Formula; System; Functional; Remark; Result
elementary step CH3CH2C(O)CCCHCHCH* + * → CH3CH2C(O)CCCHCHC* + H* on Mo(321); -; optB88-vdW//rev-vdW-DF2; not checked against measurements; reaction energy (each species adsorbed separately) -0.56 eV
bare tungsten(110); "reaction [C4H4N]* + Mo(CO)6 → [C4H4N]Mo(CO)5* + CO at a full inhibitor layer of pyrrole (bound by pyrrole → C4H4N* + ½ H2; 4.7 per nm²), less one molecule per cell,, surface cell area 1.48 nm², p = 10 Pa"; transition-state theory on optB88-vdW//r2SCAN+rVV10; "not checked against measurements; from a constrained structure, not a true saddle; with estimated vibrations"; log10 of the rate constant of the reaction from the adsorbed state in s⁻¹ (250 °C) -21.5
bare (10-10) face of AlN; "surface Al atom (bonded to 3 N, and to F of the adsorbate; level with the adsorbate-free surface's top heavy atom; Al-N 1.81 to 1.90 Å, Al-adsorbate F 1.82 Å; one of 2 alike) beside intact adsorbed WF6, adsorbate coverage of 1.08 per nm²"; PBEsol ΔSCF on r2SCAN+rVV10 geometries; "its lab check passed, but had no case like this; partly dissociated, with a bond stretched by over 18%; its calibration, in a metal, may not carry over; at best metastable, as a reacted form is lower"; core-level Al 2p3/2 binding energy (from the vacuum level of the adsorbate-free surface, calibrated to one measured line) 78.31 eV
wurtzite gallium nitride; O in an interstitial position, charge 0, atom: Ga with 1 O at 1.81 Å and 3 N at 1.91 to 1.94 Å, 1.8 Å from the defect; r2SCAN; -; "Bader charge of Ga (ground state) 1.68 e; change in the Bader charge of Ga (from the perfect crystal) 0.07 e"
complexation equilibrium [Mn(H2O)6]²⁺(aq) + C6H5O7³⁻(aq) ⇌ [Mn(C6H5O7)(H2O)4]⁻(aq) + 2 H2O; ligand, in any protonation state: citrate; PBE0-D3(BJ)/SMD//B3LYP-D4 with 12 explicit outer waters; "the same calculation in ωB97M-V/SMD missed its lab check; the method's mean absolute error on like measurements is 2.2 log units"; log10 of the binding constant at 25 °C 10.5
gaseous RhBr2; -; PBE0-D3(BJ); -; "dipole moment 0.00 D; HOMO energy -8.11 eV; theoretical HOMO-LUMO gap 3.36 eV; zero-point energy 3.8 kJ/mol; standard entropy at 298 K 314 J/(mol K); harmonic wavenumber of the strongest infrared band 330 cm-1"
gaseous ZrCl2(NEtMe); name: dichloro(ethylmethylamido)zirconium; ωB97X-D3(BJ); -; "Hirshfeld charge on the Zr atom 0.52 e; Hirshfeld charge on each Cl atom -0.23 e; Hirshfeld charge on the ethylmethylamido ligand -0.05 e; Hirshfeld spin population on the Zr atom 0.95; Hirshfeld spin population on each Cl atom 0.02; Hirshfeld spin population on the ethylmethylamido ligand 0.01"
bare Cu(111); "trichloro(cyclopentadienyl)hafnium adsorbed on a full inhibitor layer of acetylacetone (enol) (bound by Hacac → C5H7O2* + ½ H2; 2.7 per nm²), less one molecule per cell,, 1.48 nm² cell"; r2SCAN+rVV10; the inhibitors move aside, over an unknown barrier; "shortest distance from the molecule's Cl to the surface's Cu 2.54 Å; shortest distance from the molecule's Hf to the surface's Cu 2.84 Å; height of the precursor's Hf above the undisturbed layer's top heavy atom -1.0 Å; net Bader charge of the adsorbed molecule -0.29 e"